Relaxed structures from a DFT study of these cases:
- rutile TiO2 with 4 Mg for Ti and 8 Sb for Ti in 12 formula units; lowest arrangement found, stress-free
- anatase TiO2 with 4 Mg for Ti and 8 Sb for Ti in 12 formula units; lowest arrangement found, stress-free
- α-PbO2-type TiO2 with 4 Mg for Ti and 8 Sb for Ti in 12 formula units; lowest arrangement found, stress-free

They can include metastable forms, forms that only their symmetry keeps from distorting, and reference structures, such as a clean host or a free molecule. Many lattices were held, and may come from another functional. Learned potentials proposed many of the starting structures, and made any amorphous part.

A crystal, started in the rutile structure (MgSb2O6), relaxed in PBEsol with the lattice free:
{"group": "P4_2/mnm", "cell": {"a": 4.681, "c": 9.314}, "sites": [["Mg", "2a", 0, 0, 0], ["O", "4f", 0.1907, 0.8093, 0.5], ["O", "8j", 0.1974, 0.8026, 0.1711], ["Sb", "4e", 0, 0, 0.3325]]}

A crystal, started in the rutile structure (MgSb2O6), relaxed in r2SCAN+rVV10 with the lattice free:
{"group": "P4_2/mnm", "cell": {"a": 4.656, "c": 9.26}, "sites": [["Mg", "2a", 0, 0, 0], ["O", "4f", 0.1909, 0.8091, 0.5], ["O", "8j", 0.198, 0.802, 0.1713], ["Sb", "4e", 0, 0, 0.3324]]}

A crystal, started in the rutile structure (MgSb2O6), relaxed in LDA with the lattice free:
{"group": "P4_2/mnm", "cell": {"a": 4.635, "c": 9.246}, "sites": [["Mg", "2a", 0, 0, 0], ["O", "4f", 0.1915, 0.8085, 0.5], ["O", "8j", 0.1973, 0.8027, 0.1707], ["Sb", "4e", 0, 0, 0.3326]]}

A crystal, started in the columbite structure (4 Mg, 24 O and 8 Sb atoms), loosely relaxed in PBEsol with the lattice free:
36
Lattice="4.7501 0.0039 -5.1986 4.6754 5.659 -0.0732 4.5997 -5.6621 5.0644" pbc="T T T"
Sb 4.777 0.941 -3.881
Mg 7.056 3.761 -3.861
O 5.91 2.225 -3.105
O 5.735 -0.588 -2.98
O 8.334 0.575 -2.333
O 8.119 -2.257 -2.23
O 3.56 0.661 -2.221
O 8.149 3.473 -2.236
Sb 9.352 -0.932 -1.459
Mg 7.03 1.946 -1.389
Sb 11.694 1.955 -1.446
Sb 4.664 -0.979 -1.336
O 10.621 -2.191 -0.605
O 5.953 -2.252 -0.522
O 10.495 0.604 -0.528
O 5.897 3.429 -0.504
O 5.731 0.537 -0.44
O 1.122 0.664 -0.432
O 8.365 -0.625 0.224
O 13.011 -0.542 0.177
O 8.09 -3.479 0.285
O 3.59 -0.627 0.314
O 8.136 2.172 0.347
O 3.418 2.185 0.363
Mg 2.309 -1.944 1.2
Mg 7.015 -1.861 1.162
Sb 4.649 0.843 1.197
Sb 9.288 0.933 1.154
O 5.899 -3.473 2.091
O 5.703 -0.649 2.122
O 10.296 -0.558 2.075
O 5.891 2.139 2.077
O 8.032 -2.199 2.897
O 8.18 0.6 2.88
Sb 6.964 -3.661 3.757
Sb 9.337 -1 3.761

A crystal, started in the columbite structure (MgSb2O6), loosely relaxed in PBEsol with the lattice free:
{"group": "P-1", "cell": {"a": 7.04, "b": 7.342, "c": 8.884, "alpha": 80.41, "beta": 85.67, "gamma": 63.94}, "sites": [["Mg", "2i", 0.2907, 0.1877, 0.9757], ["Mg", "2i", 0.396, 0.4712, 0.3665], ["O", "2i", 0.0062, 0.6855, 0.9201], ["O", "2i", 0.0692, 0.0348, 0.3501], ["O", "2i", 0.1013, 0.641, 0.4749], ["O", "2i", 0.1503, 0.3463, 0.7608], ["O", "2i", 0.181, 0.9858, 0.8978], ["O", "2i", 0.2178, 0.6998, 0.1889], ["O", "2i", 0.2529, 0.2763, 0.3231], ["O", "2i", 0.3218, 0.6442, 0.7446], ["O", "2i", 0.3342, 0.019, 0.589], ["O", "2i", 0.4166, 0.3758, 0.0213], ["O", "2i", 0.4408, 0.9623, 0.1426], ["O", "2i", 0.4826, 0.6832, 0.4315], ["Sb", "2i", 0.0521, 0.6435, 0.6983], ["Sb", "2i", 0.0528, 0.1507, 0.7008], ["Sb", "2i", 0.2791, 0.6857, 0.968], ["Sb", "2i", 0.3941, 0.9625, 0.3534]]}

A crystal, started in the columbite structure (MgSb2O6), relaxed in PBEsol with the lattice free:
{"group": "P-1", "cell": {"a": 6.834, "b": 7.333, "c": 9.034, "alpha": 81.98, "beta": 85.86, "gamma": 65.23}, "sites": [["Mg", "2i", 0.1038, 0.0282, 0.6336], ["Mg", "2i", 0.2135, 0.3088, 0.0191], ["O", "2i", 0.005, 0.331, 0.5628], ["O", "2i", 0.064, 0.032, 0.8632], ["O", "2i", 0.103, 0.6208, 0.986], ["O", "2i", 0.1645, 0.3551, 0.254], ["O", "2i", 0.1761, 0.9738, 0.4137], ["O", "2i", 0.2419, 0.7036, 0.6779], ["O", "2i", 0.2768, 0.3039, 0.7889], ["O", "2i", 0.3292, 0.9896, 0.1022], ["O", "2i", 0.3466, 0.6475, 0.2344], ["O", "2i", 0.3988, 0.3607, 0.5195], ["O", "2i", 0.4317, 0.9526, 0.6555], ["O", "2i", 0.4953, 0.6946, 0.9183], ["Sb", "2i", 0.1102, 0.5236, 0.635], ["Sb", "2i", 0.211, 0.8085, 0.0244], ["Sb", "2i", 0.4367, 0.8651, 0.3056], ["Sb", "2i", 0.4509, 0.3478, 0.2957]]}

A crystal, started in the columbite structure (MgSb2O6), loosely relaxed in r2SCAN+rVV10 with the lattice free:
{"group": "P-1", "cell": {"a": 6.808, "b": 7.294, "c": 8.969, "alpha": 81.74, "beta": 85.8, "gamma": 65.2}, "sites": [["Mg", "2i", 0.1036, 0.0276, 0.6329], ["Mg", "2i", 0.2127, 0.3098, 0.0199], ["O", "2i", 0.006, 0.3304, 0.5629], ["O", "2i", 0.063, 0.0318, 0.8623], ["O", "2i", 0.1031, 0.6216, 0.9863], ["O", "2i", 0.1651, 0.3559, 0.2549], ["O", "2i", 0.1772, 0.9731, 0.4132], ["O", "2i", 0.2426, 0.7023, 0.6774], ["O", "2i", 0.2772, 0.3041, 0.79], ["O", "2i", 0.3277, 0.9915, 0.1018], ["O", "2i", 0.3481, 0.6468, 0.2344], ["O", "2i", 0.3982, 0.3605, 0.5192], ["O", "2i", 0.4316, 0.9531, 0.6556], ["O", "2i", 0.4943, 0.6948, 0.9186], ["Sb", "2i", 0.1097, 0.5236, 0.6355], ["Sb", "2i", 0.2112, 0.809, 0.0248], ["Sb", "2i", 0.4376, 0.865, 0.3051], ["Sb", "2i", 0.4517, 0.3472, 0.2956]]}

A crystal, started in the columbite structure (MgSb2O6), loosely relaxed in LDA with the lattice free:
{"group": "P-1", "cell": {"a": 6.786, "b": 7.263, "c": 8.932, "alpha": 81.86, "beta": 85.82, "gamma": 65.16}, "sites": [["Mg", "2i", 0.1033, 0.0283, 0.6334], ["Mg", "2i", 0.2133, 0.3085, 0.0195], ["O", "2i", 0.005, 0.3308, 0.5636], ["O", "2i", 0.0633, 0.0327, 0.8623], ["O", "2i", 0.1031, 0.62, 0.9854], ["O", "2i", 0.1658, 0.3541, 0.2537], ["O", "2i", 0.1754, 0.9749, 0.4139], ["O", "2i", 0.2415, 0.7044, 0.6781], ["O", "2i", 0.2774, 0.3035, 0.7903], ["O", "2i", 0.3278, 0.9917, 0.1012], ["O", "2i", 0.3468, 0.6481, 0.2345], ["O", "2i", 0.3985, 0.3612, 0.52], ["O", "2i", 0.4305, 0.9531, 0.6549], ["O", "2i", 0.4958, 0.694, 0.9188], ["Sb", "2i", 0.1093, 0.5244, 0.6361], ["Sb", "2i", 0.2113, 0.8082, 0.0242], ["Sb", "2i", 0.4367, 0.8662, 0.3053], ["Sb", "2i", 0.4513, 0.348, 0.2959]]}
